monoclinic Ca$_{2}$CoGa$_{2}$ [C2/m] | r²SCAN | ΔH$_{f}$ -0.3 eV/atom
tetragonal ScRhSn$_{4}$ [I4/mcm] | r²SCAN | DOS at E$_{F}$ with SOC 0.36 per eV per atom
monoclinic NiCr$_{5}$S$_{8}$ [P2/m] | r²SCAN | site-projected magnetic moment of Ni -1.19 Bohr magnetons
tetragonal BaCu$_{2}$InS$_{4}$ [I$\bar{4}$2m] | r²SCAN | magnetic moment per atom 0.1 μB per atom
monoclinic Rh$_{3}$Sb$_{2}$As$_{2}$ [P2$_{1}$/c] | r²SCAN | mean Bader basin volume V$_{Bader}$ of Rh 17.3 Å³ | mean Bader basin volume V$_{Bader}$ of Sb 22.1 Å³ | mean Bader basin volume V$_{Bader}$ of As 19.2 Å³
β-magnesium sulphate | r²SCAN | formation energy relative to the convex hull 10 meV/atom | crystal binding energy relative to isolated atoms 4.78 eV/atom | mass density 2.86 g/cm3; vs lab value: MgSO4 (orthorhombic, Cmcm): density = 2.96 g/cm³; MgSO4 (phase not stated): cohesive energy = 2708.1 kJ/mol (298 K)
monoclinic Ca$_{3}$AcTi$_{4}$O$_{12}$ [Pm] | r²SCAN+U | electronic DOS at the Fermi energy 0.15 per eV per atom
triclinic La$_{5}$NiRe$_{3}$O$_{16}$ [P$\bar{1}$] | r²SCAN+U | electron effective mass at 11° from the normal to the ac plane 6.6 mₑ | electron effective mass m$_{e}$* at 8° to [10$\bar{1}$] 20 mₑ | electron effective mass at 31° from the normal to the bc plane 40 mₑ
cubic NbVW$_{2}$ [F$\bar{4}$3m] | r²SCAN | ω$_{p}$ 7.49 eV | RMS Fermi velocity 6.25 ×10⁵ m/s | λ × ρ$_{0}$ 6.35 ×10⁻¹⁶ Ω m²
AgBiSnSe3 [P21/m] | r²SCAN+rVV10 | mass density 7.11 g/cm3
tetragonal Rh$_{4}$Zn$_{3}$Ge [P4/mmm] | r²SCAN | unscreened Drude plasma energy 5.72 eV | lowest plasmon frequency 19.12 eV | total solar absorptance of an opaque surface 43 % | luminous transmittance T$_{lum}$ for a 10 nm thin film 24 % | hyperbolic spectral bandwidth Δ(ħω) 0.00 eV | interband ε$_{2}$ averaged over 800–2500 nm 16
trigonal Cs$_{2}$SnO$_{12}$H$_{6}$ (cesium hexahydroperoxostannate) [P$\bar{3}$] | HSE | calculated direct band gap 4.91 eV | bandgap calculated with spin–orbit coupling (SOC) 4.90 eV | calculated minimum vertical band gap in the presence of SOC 4.91 eV
monoclinic Sr(BF$_{4}$)F [C2/c] | r²SCAN | electron effective mass m$_{e}$* at 2° to [101] 0.72 mₑ | electron effective mass perpendicular to that direction 0.65 mₑ
monoclinic RbTlZnBr$_{4}$ [P2$_{1}$/m] | r²SCAN+rVV10 | calculated direct band gap 4.20 eV | bandgap calculated with spin–orbit coupling (SOC) 3.90 eV
monoclinic CuGe$_{2}$P$_{3}$ [Cc] | HSE | calculated direct band gap 1.09 eV | bandgap calculated with spin–orbit coupling (SOC) 0.64 eV; vs lab value: CuGe2P3 (E1, F-43m): optical gap = 0.9 eV (powder, 300 K, diffuse reflection); CuGe2P3 (phase not stated): band gap = 0.9 eV (298 K)
K3La2TbSe6 [C2/m] | HSE (remark: 4f levels left out) | calculated E$_{gap}$ 2.9 eV
tetragonal SrPd$_{12}$ [I4/mmm] | r²SCAN | unscreened Drude plasma energy 3.36 eV | minimum unscreened plasma energy over polarizations 3.06 eV | lowest plasmon frequency 7.91 eV | −ε′/ε″ (633 nm) 0.42 | total solar absorptance of an opaque surface 33 % | luminous transmittance T$_{lum}$ for a 10 nm thin film 23 %
LiYbSe2 [P63/mmc] | r²SCAN | ΔH$_{f}$ -1.7 eV/atom
YbCoGeH [P4/nmm] | r²SCAN | DOS at E$_{F}$ with SOC 1.64 per eV per atom
hexagonal MgPt$_{3}$Ga$_{2}$ [P6/mmm] | r²SCAN | L* (CIELAB colour) 82 | redness (a*) 0.00 | yellowness (b*) 2 | C*$_{ab}$ 2
Ni3As [I-4] | r²SCAN | ω$_{p}$ 2.44 eV | RMS Fermi velocity 2.37 ×10⁵ m/s | λ × ρ$_{0}$ 20.4 ×10⁻¹⁶ Ω m² | ω$_{p}$,min 1.91 eV | ħω_p (max) 3.26 eV | best-axis ρλ 11.7 ×10⁻¹⁶ Ω m²
monoclinic K$_{2}$LaPuO$_{4}$ [P2/m] | r²SCAN | average volume per atom 18 Å^3/atom
monoclinic K$_{3}$HgO [P2$_{1}$/m] | r²SCAN+rVV10 | DOS at E$_{F}$ with SOC 0.14 per eV per atom
SrAu4Al8Si [P4mm] | r²SCAN | Sr 4d PDOS at E$_{F}$ (states/eV/Sr atom) 0.35 | Au 5d PDOS at E$_{F}$ (states/eV/Au atom) 0.052 | Al 3p PDOS at E$_{F}$ (states/eV/Al atom) 0.26 | Si 3p PDOS at E$_{F}$ (states/eV/Si atom) 0.26